{"formula": "tantalum diboride", "sg": "No. 191", "case": "Sn diffusion by exchange with a vacancy, replacing tantalum, with a tantalum-site vacancy as its partner", "xc": "r2SCAN", "Bader charge of Sn in the lowest-energy configuration [e]": 1.26, "μ(Sn) in the lowest-energy state [Bohr magnetons]": 0, "relaxation volume Ω_rel of the lowest-energy state [Å3]": 2.3, "minimum Sn-B distance in the ground state [angstrom]": 2.33, "minimum Sn-Ta distance in the ground state [angstrom]": 2.97}
{"formula": "alpha-stannous oxide", "sg": "No. 129", "case": "F(O)-Na(Sn), defect charge of 0", "xc": "r2SCAN", "net Bader charge of one tin atom located 4.0 Å from the centre of the defect [e]": 1.31, "mean Bader charge on 3 Sn atoms at 4.7 Å from the defect centre [e]": 1.31, "net Bader charge of one oxygen atom located 5.1 Å from the centre of the defect [e]": -1.32}
{"formula": "hydroxylated monoclinic HfO₂(1̄11) surface (2.3 terminal OH/nm², 2.3 bridging OH/nm²)", "case": "Sn atom (in C6H18N3Sn; bonded to 3 N, and to 2 O of the surface) of the adsorbed product of the step O-H* + Sn(NMe2)4 → O-Sn(NMe2)3* + HNMe2, θ = 0.76 nm⁻²", "xc": "r2SCAN on r2SCAN+rVV10 geometries", "remark": "the product may have lower forms", "net Bader charge of the tin atom in the ground state [e]": 2.20, "q_Bader(Sn) with the core hole (hole charge included) [e]": 2.42, "gain in QTAIM electron population of the adsorbate due to the core hole (exaggerates the charge transfer)": 0.30}
{"formula": "TiTaN2", "sg": "I41/amd", "case": "Sn migration by the vacancy mechanism, an ordered alloy, on N's site, paired with a vacancy of N", "xc": "r2SCAN", "q_Bader(Sn) at the transition state [e]": -0.66, "m_Sn at the TS [Bohr magnetons]": 0, "saddle-point relaxation volume [Å3]": 23.5, "nearest tin-nitrogen distance at the transition state [angstrom]": 2.29, "nearest tin-titanium distance at the transition state [angstrom]": 2.41, "nearest tin-tantalum distance at the transition state [angstrom]": 2.48}
{"formula": "ScAl", "sg": "No. 221", "case": "Sn(Al)", "xc": "r2SCAN", "Sn Bader charge [e]": -1.69, "Sn site moment, m(Sn) [Bohr magnetons]": 0, "relaxation volume ΔV_rel [Å3]": 6.8, "shortest tin-scandium distance [angstrom]": 2.96, "shortest tin-aluminum distance [angstrom]": 3.41}
{"formula": "Ti₂CN", "sg": "No. 141", "case": "Sn diffusion by exchange with a vacancy, alloy with ordered site occupancy, diffusing atom at a Ti lattice site, forming a pair with a missing Ti atom", "xc": "r2SCAN", "Bader charge of Sn in the lowest-energy configuration [e]": 1.97, "μ(Sn) in the lowest-energy state [Bohr magnetons]": 0, "relaxation volume Ω_rel of the lowest-energy state [Å3]": 4.5, "minimum Sn-C distance in the ground state [angstrom]": 2.13, "minimum Sn-N distance in the ground state [angstrom]": 2.21}
{"formula": "Sn interstitial in a-LaAlO₃", "case": "net charge +2, mean of the cells", "xc": "r2SCAN", "remark": "a learned potential made the glass", "Bader atomic charge of Sn at the migration starting point [e]": 1.33, "net spin moment at the start of migration [Bohr magnetons]": 0.0, "minimum Sn–neighbour separation at the beginning of the migration path [angstrom]": 2.05, "strain energy of the amorphous host at the initial state of the hop [eV]": 4.38}